Formula	Case	Method	Remark	Result
free-standing ZrO<sub>2</sub> slab (parent phase: polar orthorhombic Pca21, orientation: (001), cation layers: 12)	polar c axis, OH⁻ groups added to the positive face and H⁺ ions to the negative face, 1 of each per 27 Å² surface cell	r2SCAN+rVV10	not checked against measurements	Δd_1,2/d<sub>bulk</sub> (cation layers counted from the positive-polarization face) -3.9 %; Δd_2,3/d<sub>bulk</sub> (cation layers counted from the positive-polarization face) -0.6 %; Δd_3,4/d<sub>bulk</sub> (cation layers counted from the positive-polarization face) -0.5 %; Δd_4,5/d<sub>bulk</sub> (cation layers counted from the positive-polarization face) -0.1 %; Δd_5,6/d<sub>bulk</sub> (cation layers counted from the positive-polarization face) -0.1 %; Δd_6,7/d<sub>bulk</sub> (cation layers counted from the positive-polarization face) -0.1 %
a free-standing (112) film of 6 cation layers cut from tetragonal (P42/nmc) HfO2	indexed on a 3.6 × 3.6 × 5.2 Å cell, bare, held to its symmetry	r2SCAN+rVV10	this method missed its lab check; keeps its phase only while its symmetry is held	deviation of the cation interplanar spacing d_1,2 from its bulk value (planes indexed from the surface, averaged over the two film surfaces) -24.6 %; deviation of the cation interplanar spacing d_2,3 from its bulk value (planes indexed from the surface, averaged over the two film surfaces) 16.1 %; deviation of the cation interplanar spacing d_3,4 from its bulk value (planes indexed from the surface, averaged over the two film surfaces) -12.4 %
free-standing Hf<sub>0.5</sub>Zr<sub>0.5</sub>O<sub>2</sub> slab (parent phase: polar orthorhombic Pca21, orientation: (111), cation layers: 5)	polar axis along c, alternating Hf/Zr layers, 1 OH⁻ added to the positive face and 1 H⁺ to the negative face per 1×2 cell (91 Å²)	r2SCAN+rVV10	not checked against measurements	Δd_1,2/d<sub>bulk</sub> (cation layers counted from the positive-polarization face) 0.5 %; Δd_2,3/d<sub>bulk</sub> (cation layers counted from the positive-polarization face) 0.1 %; Δd_3,4/d<sub>bulk</sub> (cation layers counted from the positive-polarization face) 0.2 %; Δd_4,5/d<sub>bulk</sub> (cation layers counted from the positive-polarization face) -0.2 %